Crystal; System; Functional; Remark; Isotropic ¹³⁹La hyperfine coupling a [MHz]; Axial ¹³⁹La hyperfine coupling b (A∥ = a + 2b) [MHz]
hexagonal lanthana; point defect Co_La, charge +2, spin 3, about Cs symmetry, nucleus: La with 7 O at 2.32 to 2.69 Å, 5.98 Å from the atom with the most spin; DFT-HSE06; "hardly checked against measurements for such a metal; a lower, rearranged state exists; the isotropic part lacks core polarization"; 0.11; 4.72